{"formula": "bilayer of α-In2Se3-type In2S3 (fourfold side down) on α-In2Se3-type In2S3 (fourfold side up) midway between AcBbA BaAcB and AcBbA CbBaC stacking", "case": "atomic planes listed from the bottom, A/B/C for anions and a/b/c for cations", "xc": "optB86b-vdW", "remark": "not checked against measurements; a layer's own planes slip at some shifts, so it may keep its form only by symmetry; sensitive to the choice of valence shells", "energy relative to AcBbA BaAcB stacking [meV per unit cell]": 18.93, "interlayer spacing d (between the facing atomic planes) [Å]": 3.117}
{"formula": "reaction Cu(acac)2* → Cu(acac)* + acac* on Al-terminated θ-CuAl2(001) precovered with 3.8 CH3 per nm²", "case": "1.83 nm² cell, acac: acetylacetonate", "xc": "r2SCAN+rVV10//rev-vdW-DF2", "remark": "the same calculation in rev-vdW-DF2 missed its lab check on clean surfaces' barriers; the barrier may be far too high, as the path may not begin at the reactant's lowest pose; the surface itself rearranges; the layer rearranges into a higher form than its reference, and a lower one may exist; the search may have missed a lower arrangement of the layer; an earlier saddle may be higher; the clean surface's value is doubtful; it binds differently on the clean surface", "ΔΔE_TS (covered − clean, each vs. gas phase) [eV]": 0.01}
{"formula": "Y3Ge4", "sg": "Cmcm, no. 63", "case": "r2SCAN-optimized geometry with lattice parameters a < b < c", "xc": "hybrid DFT (HSE06)", "ρ₀λ product along a (constant mean free path approximation) [×10⁻¹⁶ Ω m²]": 24.4, "ρλ along the b axis at constant λ [×10⁻¹⁶ Ω m²]": 39.4, "c-axis ρ₀λ figure of merit in the constant-mean-free-path approximation [×10⁻¹⁶ Ω m²]": 27.3, "ρ·λ (constant-MFP model, with ρ taken as 3/Tr σ) [×10⁻¹⁶ Ω m²]": 29.1}
{"formula": "wurtzite Al0.67Sc0.33N with Si on 6.25% of the cation sites and compensating vacancies on 2.08% of the cation sites", "case": "stress-free, one quasi-random Al28Sc16Si3N48 cell, lowest unconstrained path found for polarization reversal in 48 formula units", "xc": "DFT (r2SCAN)", "remark": "not checked against measurements", "polarization reversal barrier [meV per formula unit]": 66.0}
{"formula": "2H-MoTe2", "sg": "P63/mmc", "case": "Ge on Te's site", "xc": "r2SCAN+rVV10 with HSE06 band edges", "remark": "a lower state may be missing", "no-phonon line energy for hole trapping by the defect in charge state -1 [eV]": 0.88, "dFC (hole capture, initial charge state -1) [eV]": 0.30, "avg. phonon energy (h⁺ capture at q = -1) [meV]": 16, "lower bound on the HR factor for hole capture at charge -1": 18.9, "classical hole capture barrier from the configuration coordinate diagram (initial charge -1) [eV]": 0.29, "emission FWHM at room temperature for hole capture in charge state -1 [eV]": 0.30}
{"formula": "amorphous HfO2 with 6.7 OH/nm²", "case": "inhibitor layer of 1-hexyne (bound by BuCCH + OH* → C6H9* + H2O), surface cell area 1.19 nm²", "xc": "ωB97M-V//r2SCAN+rVV10", "remark": "r2SCAN+rVV10 missed its lab check on layers' densities and losses; one patch of a glass that a learned potential made; the full layer is unfavourable at 200 °C and 100 Pa", "saturation coverage, until sites run out or further molecules gain over 0.7 eV less than the first [molecules per nm²]": 5.0}
{"formula": "diamond cubic Si", "sg": "Fd-3m, no. 227", "case": "substitutional copper, charge 0, spin 1/2, about Cs symmetry, nucleus: Si with 4 Si at 2.36 to 2.37 Å, 3.87 Å from the atom with the most spin, mean of 2 alike", "xc": "r2SCAN on HSE06 geometries", "remark": "not the lowest state that a search found; not HSE06's ground state; may be spin-contaminated; sensitive to the k-mesh", "net unpaired spin inside the atomic Voronoi polyhedron [electrons]": 0.022}
{"formula": "oxygen vacancy in amorphous indium–gallium–zinc oxide (In:Ga:Zn atomic ratio 1:4:1)", "case": "averaged across sites, EF at the CBM, relative to half the O2 energy", "xc": "DFT (r2SCAN)", "remark": "a learned potential made the glass; not checked against measurements", "formation energy in charge state +2 [eV]": 3.83}